DFT results

HISS gives an O vacancy near the interface of amorphous HfO2 on amorphous InGaZn4O7 (1.8 Å into the amorphous InGaZn4O7 from interface 1, total charge 0, reaction: the O vacancy + H2 → 2 H on its cations) (remark: one path at one site in one model; an end point may not be fully relaxed; not checked against measurements) an energy of the final state relative to the neutral site alone and H2 in the gas of -0.19 eV.
r²SCAN predicts that V_O near the a-SiO2/a-InGaZnO4 interface, model 2 (1.2 Å into the amorphous InGaZnO4 from interface 1, total charge 0, reaction: the O vacancy + H2 → 2 H on its cations) (remark: one path at one site in one model; the products have a lower arrangement; not checked against measurements) has an energy of the final state relative to the neutral site alone and H2 in the gas of 0.44 eV.
RPBE gives a missing oxygen atom near the interface of o-HfO2(100) on a-SiO2 (0.7 Å into the orthorhombic HfO2 from interface 1, total charge 0, reaction: among the atoms of the O vacancy + H2, a step that breaks O-Si and forms Hf-O and Hf-H) (remark: one path at one site in one model; not checked against measurements) an energy of the final state relative to the neutral site alone and H2 in the gas of -0.89 eV.
RPBE predicts that oxygen vacancy near the a-HfO2/a-In2O3 interface (6.5 Å into the amorphous In2O3 from interface 1, total charge 0, reaction: the O vacancy + H2 → 2 H on its cations) (remark: one path at one site in one model; not checked against measurements) has an energy of the final state relative to the neutral site alone and H2 in the gas of 1.10 eV.
r²SCAN+rVV10 gives oxygen vacancy near the a-Al2O3/a-In3GaZn2O8 interface (2.1 Å into the amorphous Al2O3 from interface 2, total charge 0, reaction: the O vacancy + H2 → 2 H on its cations) (remark: one path at one site in one model; may include a change elsewhere in the stack; not checked against measurements) an energy of the final state relative to the neutral site alone and H2 in the gas of -0.58 eV.
RPBE predicts that oxygen vacancy near the a-HfO2/a-InGa3Zn2O8 interface (0.7 Å into the amorphous InGa3Zn2O8 from interface 2, total charge 0, reaction: the O vacancy + H2 → 2 H on its cations) (remark: one path at one site in one model; may include a change elsewhere in the stack; not checked against measurements) has an energy of the final state relative to the neutral site alone and H2 in the gas of 0.15 eV.
HSE predicts that an O vacancy defect near the interface of an amorphous Al2O3 film with a β-Ga2O3(-201) substrate (3.3 Å into the β-Ga2O3 from interface 1, total charge 0, reaction: the O vacancy + H2 → 2 H on its cations) (remark: one path at one site in one model; not checked against measurements) has an energy of the final state relative to the neutral site alone and H2 in the gas of 0.63 eV.